r²SCAN run on ZnGaInO4 (P2/m), defect pair of substitutional Hf on the In site and a Zn antisite on the Ga site (Hf_In–Zn_Ga), Ga and Zn ordered in rows, charge 0, on the In site with 6 O at 2.17 to 2.23 Å (remark: such values missed their lab check, which had only other elements) finished: ΔEB(Zn 2p) w.r.t. perfect bulk (initial-state approx., 1 atom, 1.6 Å from defect center) = -0.30 eV, initial-state Zn 2p core-level shift (CLS) in binding energy vs. pristine bulk, mean over 2 atoms 2.9 Å from the defect centre = -0.06 eV, initial-state Zn 2p core-level shift (CLS) in binding energy vs. pristine bulk, mean over 2 atoms 4.5 Å from the defect centre = -0.14 eV
r²SCAN run on wurtzite ZnO (P63mc), Al on Zn's site next to N on O's site, charge 0 (remark: such values missed their lab check, which had only other elements) finished: ΔEB(Zn 2p) w.r.t. perfect bulk (initial-state approx., 1 atom, 2.4 Å from defect center) = -0.17 eV, initial-state Zn 2p core-level shift (CLS) in binding energy vs. pristine bulk, mean over 2 atoms 2.5 Å from the defect centre = -0.17 eV, ΔEB(Zn 2p) w.r.t. perfect bulk (initial-state approx., 1 atom, 3.0 Å from defect center) = 0.13 eV, initial-state Zn 2p core-level shift (CLS) in binding energy vs. pristine bulk, mean over 4 atoms 3.3 Å from the defect centre = 0.19 eV, initial-state Zn 2p core-level shift (CLS) in binding energy vs. pristine bulk, mean over 2 atoms 3.8 Å from the defect centre = 0.20 eV, initial-state Zn 2p core-level shift (CLS) in binding energy vs. pristine bulk, mean over 2 atoms 4.0 Å from the defect centre = 0.20 eV